Simulation summary

Formula, Case, Method, Remark, Zero-point energy change on sublimation [kJ mol⁻¹]
solid Fe(C7H5Cl2)(C5H5) (C7H5Cl2 has SMILES ClC(Cl)=C[c-]1cccc1), "molecular crystal, SG P21/c, 4 f.u./primitive cell", rev-vdW-DF2, this method missed its lab check on differences between like compounds, -3.0
solid C2H9B3Cl2N4 (SMILES CN(C)B1NB(Cl)NB(Cl)N1), "molecular crystal, SG P-1, 4 f.u./primitive cell", rev-vdW-DF2, this method missed its lab check on differences between like compounds, -3.0